Calculated properties

* CrNa3H6 (C2/m, no. 12): DFT-LDA electron band mass 0.91 m₀
* Zn4Ag4Au (I4/mmm, no. 139): MACE-MPA-0 (machine-learned potential) (remark: doubtful: it relaxed to a cell whose proportions differ from the given one's by over 8%) bulk elastic modulus 87 GPa
* In2PdBr4Cl2 (I4/mmm, no. 139), -1% [001] uniaxial strain: HSE06 hybrid DFT calculated smallest valence-to-conduction band gap at the same k-point 1.025 eV
* Pb4SnS3Se2 (I4/mmm), at 4 GPa: r2SCAN meta-GGA volume per atom 25.8 Å3/atom
* FeC6Ge2N6 (P-3, no. 147), P = 1 GPa: rev-vdW-DF2 (remark: doubtful: the cells may differ in a second way, such as a distortion that only some of them made, so their differences needn't come from the stated change) calculated smallest valence-to-conduction band gap at the same k-point 3.707 eV
* ordered Cd0.25Hg0.75Te (I-42m, no. 121), +2% (100) biaxial strain: r2SCAN meta-GGA c-axis length 13.41 Å, volumetric mass density 7.093 g/cm³, ⟨d_NN⟩ 2.854 Å, shortest Hg–neighbor distance in the first coordination shell 2.857 Å, distance from mercury to the furthest atom in its first coordination sphere 2.859 Å, (100) out-of-plane strain -2.824 %
* β-molybdenum disilicide, +3% [0001] uniaxial strain, lateral dimensions fixed: DFT-LDA (remark: doubtful: the gap is so narrow that the bands may be crossed or inverted) calculated energy gap 0.09 eV
* Ni12Fe3Mn (P4/mmm, no. 123), +1% [110] uniaxial strain: HSE06 hybrid DFT calculated energy gap 0.00 eV
* MgCd5S3Te3 (Cm, no. 8): GLLB-SC calculated energy gap 1.54 eV
* W (tungsten) (Fd-3m, no. 227): r2SCAN meta-GGA volumetric mass density 18.38 g/cm³, ⟨d_NN⟩ 2.752 Å, length of lattice vector a 7.359 Å, first-shell ⟨d⟩ at the W site 2.878 Å; vs experimental value: W (Im-3m): density = 19.3 g/cm³ (bulk)
* Mn2HgS2Te (I-4m2): PBEsol+SOC (remark: not the ground state) calculated energy gap 0.00 eV
* Pd7Ta6 (R-3m, no. 166): PET-OMat-S (machine-learned potential) polycrystalline shear modulus in the Voigt-Reuss-Hill approximation 66.71 GPa, Hill Young's modulus E_H 179.9 GPa, c11 307.2 GPa, c12 155.9 GPa, c13 124.0 GPa, c33 355.9 GPa
* AgNb3 (Pm-3n, no. 223): DFT (PBEsol) volume per atom 17.4 Å3/atom
* WMo2Se6 (P-6m2), -3% biaxial strain in the (0001) plane: r2SCAN+D3(BJ) calculated energy gap 1.12 eV
* HgZn5Te6 (P1, no. 1): DFT (PBEsol) 50th-percentile optical transition energy 2.988 eV
* C5H13N3O3 (P-1, no. 2): rev-vdW-DF2 (remark: doubtful) electron band mass 6.26 m₀